When CaAl4 (I4/mmm) is calculated with r2SCAN meta-GGA, the ρ_ph(300 K) in the ab plane is 18.24 μΩ-cm, the ρ_ph(300 K) along c is 45.56 μΩ-cm, the dimensionless electron–phonon coupling λ_el-ph is 0.411 and the electron mean free path λ (300 K) is 8.952 nm.
When Mo2Cu (I4/mmm) is calculated with r2SCAN meta-GGA, the ρ_ph(300 K) in the ab plane is 55.45 μΩ-cm, the ρ_ph(300 K) along c is 54.52 μΩ-cm, the dimensionless electron–phonon coupling λ_el-ph is 1.166 and the electron mean free path λ (300 K) is 1.975 nm.
We ran r2SCAN meta-GGA on Mo6Ta2Nb (P-31m) and found that its ρ_ph(300 K) in the ab plane is 5.162 μΩ-cm, its ρ_ph(300 K) along c is 4.614 μΩ-cm, its dimensionless electron–phonon coupling λ_el-ph is 0.253 and its electron mean free path λ (300 K) is 17.11 nm.
When Zr2Ge (I4/mcm) is calculated with r2SCAN meta-GGA (remark: doubtful: two programs disagree under PBEsol), the ρ_ph(300 K) in the ab plane is 33.91 μΩ-cm, the ρ_ph(300 K) along c is 12.21 μΩ-cm and the dimensionless electron–phonon coupling λ_el-ph is 0.248.
We ran r2SCAN meta-GGA on V3B2 (P4/mbm) and found that its ρ_ph(300 K) in the ab plane is 12.17 μΩ-cm, its ρ_ph(300 K) along c is 6.934 μΩ-cm, its dimensionless electron–phonon coupling λ_el-ph is 0.180 and its electron mean free path λ (300 K) is 15.44 nm. In experiments on it, the resistivity is 19 μΩ cm.
We ran r2SCAN meta-GGA on ZrLaAs2 (R-3m) and found that its ρ_ph(300 K) in the ab plane is 25.75 μΩ-cm, its ρ_ph(300 K) along c is 27.42 μΩ-cm, its dimensionless electron–phonon coupling λ_el-ph is 0.343 and its electron mean free path λ (300 K) is 6.741 nm.
We ran DFT (PBEsol) on Y2SiSe (P4/mmm) (on the lattice of Sc2SiSe) and found that its ρ_ph(300 K) in the ab plane is 13.30 μΩ-cm, its ρ_ph(300 K) along c is 13.31 μΩ-cm, its dimensionless electron–phonon coupling λ_el-ph is 0.160 and its electron mean free path λ (300 K) is 21.03 nm.
We ran DFT (PBEsol) on InNi2AgSb (P3m1) (on the lattice of CoNi2InSb) and found that its ρ_ph(300 K) in the ab plane is 5.938 μΩ-cm, its ρ_ph(300 K) along c is 16.60 μΩ-cm, its dimensionless electron–phonon coupling λ_el-ph is 0.172 and its electron mean free path λ (300 K) is 16.87 nm.
We ran r2SCAN meta-GGA on YCaSb (P4/nmm) (remark: doubtful) and found that its ρ_ph(300 K) in the ab plane is 63.64 μΩ-cm, its ρ_ph(300 K) along c is 138.5 μΩ-cm, its dimensionless electron–phonon coupling λ_el-ph is 0.206 and its electron mean free path λ (300 K) is 8.898 nm.
When Sr3Si5 (P-62m) is calculated with r2SCAN meta-GGA, the ρ_ph(300 K) in the ab plane is 86.40 μΩ-cm, the ρ_ph(300 K) along c is 78.84 μΩ-cm, the dimensionless electron–phonon coupling λ_el-ph is 0.429 and the electron mean free path λ (300 K) is 5.028 nm.
When In2Mg (P-62m) is calculated with DFT (PBEsol), the ρ_ph(300 K) in the ab plane is 12.51 μΩ-cm, the ρ_ph(300 K) along c is 12.63 μΩ-cm, the dimensionless electron–phonon coupling λ_el-ph is 0.857 and the electron mean free path λ (300 K) is 6.995 nm.
When Al2AuPt3Y2 (P3m1) (on the lattice of Y2Pt3NiAl2) is calculated with DFT (PBEsol), the ρ_ph(300 K) in the ab plane is 15.00 μΩ-cm, the ρ_ph(300 K) along c is 32.36 μΩ-cm, the dimensionless electron–phonon coupling λ_el-ph is 0.342 and the electron mean free path λ (300 K) is 8.188 nm.
When ZrY4 (I4/m) is calculated with r2SCAN meta-GGA, the ρ_ph(300 K) in the ab plane is 95.65 μΩ-cm, the ρ_ph(300 K) along c is 98.92 μΩ-cm, the dimensionless electron–phonon coupling λ_el-ph is 0.626 and the electron mean free path λ (300 K) is 2.104 nm.
When NiCu3 (P63/mmc) is calculated with DFT (PBEsol), the ρ_ph(300 K) in the ab plane is 3.541 μΩ-cm, the ρ_ph(300 K) along c is 3.095 μΩ-cm, the dimensionless electron–phonon coupling λ_el-ph is 0.106 and the electron mean free path λ (300 K) is 25.32 nm. In the lab, Cu0.75Ni0.25 (alloy, Fm-3m) shows a resistivity of 30.6 μΩ cm (polycrystal, 293 K, annealed, nominal composition).
When Sn2PdCo (P-3m1) (on the lattice of CoCuSn2) is calculated with DFT (PBEsol), the ρ_ph(300 K) in the ab plane is 6.078 μΩ-cm, the ρ_ph(300 K) along c is 19.95 μΩ-cm, the dimensionless electron–phonon coupling λ_el-ph is 0.260 and the electron mean free path λ (300 K) is 11.80 nm.
When InNi6Ta (P4/mmm) is calculated with r2SCAN meta-GGA, the ρ_ph(300 K) in the ab plane is 12.89 μΩ-cm, the ρ_ph(300 K) along c is 15.01 μΩ-cm, the dimensionless electron–phonon coupling λ_el-ph is 0.059 and the electron mean free path λ (300 K) is 35.34 nm.
We ran r2SCAN meta-GGA on Au2In3Ag (P-4m2) and found that its ρ_ph(300 K) in the ab plane is 10.27 μΩ-cm, its ρ_ph(300 K) along c is 12.42 μΩ-cm, its dimensionless electron–phonon coupling λ_el-ph is 0.518 and its electron mean free path λ (300 K) is 10.80 nm.
When ZnZrSc2 (P4mm) is calculated with r2SCAN meta-GGA, the ρ_ph(300 K) in the ab plane is 80.21 μΩ-cm, the ρ_ph(300 K) along c is 130.2 μΩ-cm, the dimensionless electron–phonon coupling λ_el-ph is 0.428 and the electron mean free path λ (300 K) is 2.391 nm.
We ran r2SCAN meta-GGA on AlW2C (P63/mmc) and found that its ρ_ph(300 K) in the ab plane is 29.52 μΩ-cm, its ρ_ph(300 K) along c is 50.49 μΩ-cm, its dimensionless electron–phonon coupling λ_el-ph is 0.796 and its electron mean free path λ (300 K) is 3.166 nm.
We ran DFT (PBEsol) on VW3C2Si2 (P3m1) (on the lattice of W3TiC2Si2) and found that its ρ_ph(300 K) in the ab plane is 69.81 μΩ-cm, its ρ_ph(300 K) along c is 89.88 μΩ-cm, its dimensionless electron–phonon coupling λ_el-ph is 1.707 and its electron mean free path λ (300 K) is 1.596 nm.
We ran r2SCAN meta-GGA on Co2Al2Si (P-3m1) and found that its ρ_ph(300 K) in the ab plane is 10.47 μΩ-cm, its ρ_ph(300 K) along c is 16.27 μΩ-cm, its dimensionless electron–phonon coupling λ_el-ph is 0.243 and its electron mean free path λ (300 K) is 9.306 nm.
We ran r2SCAN meta-GGA on Ta2MgC (R3m) and found that its ρ_ph(300 K) in the ab plane is 39.89 μΩ-cm, its ρ_ph(300 K) along c is 34.07 μΩ-cm, its dimensionless electron–phonon coupling λ_el-ph is 0.238 and its electron mean free path λ (300 K) is 8.298 nm.
When BaLa2Cu (P4mm) (on the lattice of BaLa2Ag) is calculated with DFT (PBEsol), the ρ_ph(300 K) in the ab plane is 103.9 μΩ-cm, the ρ_ph(300 K) along c is 102.3 μΩ-cm, the dimensionless electron–phonon coupling λ_el-ph is 1.087 and the electron mean free path λ (300 K) is 1.648 nm.
When AuZr3 (P4/mmm) is calculated with DFT (PBEsol), the ρ_ph(300 K) in the ab plane is 34.33 μΩ-cm, the ρ_ph(300 K) along c is 55.16 μΩ-cm, the dimensionless electron–phonon coupling λ_el-ph is 0.372 and the electron mean free path λ (300 K) is 5.106 nm.
When GeSi2C2Sn (P3m1) is calculated with r2SCAN meta-GGA, the ρ_ph(300 K) in the ab plane is 37.67 μΩ-cm, the ρ_ph(300 K) along c is 86.46 μΩ-cm, the dimensionless electron–phonon coupling λ_el-ph is 0.276 and the electron mean free path λ (300 K) is 10.21 nm.
When Pt3CaB (P4mm) (on the lattice of LaPt3B) is calculated with DFT (PBEsol), the ρ_ph(300 K) in the ab plane is 18.20 μΩ-cm, the ρ_ph(300 K) along c is 17.35 μΩ-cm, the dimensionless electron–phonon coupling λ_el-ph is 0.342 and the electron mean free path λ (300 K) is 9.411 nm.
We ran r2SCAN meta-GGA on Ni2In3 (P-3m1) and found that its ρ_ph(300 K) in the ab plane is 6.373 μΩ-cm, its ρ_ph(300 K) along c is 9.444 μΩ-cm, its dimensionless electron–phonon coupling λ_el-ph is 0.158 and its electron mean free path λ (300 K) is 21.94 nm.
When V3Ta4 (P6/mmm) is calculated with r2SCAN meta-GGA, the ρ_ph(300 K) in the ab plane is 60.26 μΩ-cm, the ρ_ph(300 K) along c is 67.21 μΩ-cm, the dimensionless electron–phonon coupling λ_el-ph is 0.588 and the electron mean free path λ (300 K) is 2.135 nm.
When PdSr3Ba (I4mm) is calculated with DFT (PBEsol) (remark: doubtful), the ρ_ph(300 K) in the ab plane is 51.40 μΩ-cm, the ρ_ph(300 K) along c is 34.27 μΩ-cm, the dimensionless electron–phonon coupling λ_el-ph is 0.116 and the electron mean free path λ (300 K) is 11.99 nm.
We ran DFT (PBEsol) on Ta2CN (P-3m1) and found that its ρ_ph(300 K) in the ab plane is 29.95 μΩ-cm, its ρ_ph(300 K) along c is 48.66 μΩ-cm, its dimensionless electron–phonon coupling λ_el-ph is 0.625 and its electron mean free path λ (300 K) is 3.590 nm.
We ran r2SCAN meta-GGA on CuAgAu2 (P4/mmm) and found that its ρ_ph(300 K) in the ab plane is 2.597 μΩ-cm, its ρ_ph(300 K) along c is 3.618 μΩ-cm, its dimensionless electron–phonon coupling λ_el-ph is 0.189 and its electron mean free path λ (300 K) is 32.07 nm.
We ran r2SCAN meta-GGA on Al3Mo2 (P4/m) and found that its ρ_ph(300 K) in the ab plane is 65.29 μΩ-cm, its ρ_ph(300 K) along c is 22.31 μΩ-cm, its dimensionless electron–phonon coupling λ_el-ph is 0.541 and its electron mean free path λ (300 K) is 5.123 nm.